orthorhombic Sc3Cu (Pnma, no. 62), (010) slab, 4.3 Å slab by PBEsol => surface energy σ 1.59 J/m²
CsCl-type ScZn, (110) slab, 11.7 Å slab by LDA (remark: doubtful: it includes the strain energy of another functional's geometry) => surface energy σ 1.71 J/m²
monoclinic CaP4 (P2_1/c, no. 14), (010) slab, 5.2 Å slab by HSE06 => surface energy σ 0.75 J/m²
tetragonal AuCu3Al2 (I4_1/amd, no. 141), (001) slab, 23.0 Å slab by r²SCAN+rVV10 => surface energy σ 2.02 J/m²
tetragonal BaRh2B2 (I4/mmm, no. 139), (101) slab, 7.3 Å slab by HSE06 (remark: doubtful: it includes the strain energy of another functional's geometry) => surface energy σ 1.44 J/m²
orthorhombic Cu2CdSiS2Se2 (Fmm2, no. 42), (110) slab, 8.3 Å slab by BEEF-vdW (remark: doubtful: it includes the strain energy of another functional's geometry) => surface energy σ 0.59 J/m²
cubic Li2CaGe (Fm-3m, no. 225), (110) slab, 13.9 Å slab by r²SCAN+D3(BJ)-ATM => surface energy σ 0.97 J/m²
tetragonal Nb5S2 (I4/mmm, no. 139), (110) slab, 11.8 Å slab by MACE-MPA-0 (machine-learned potential) => surface energy σ 1.42 J/m²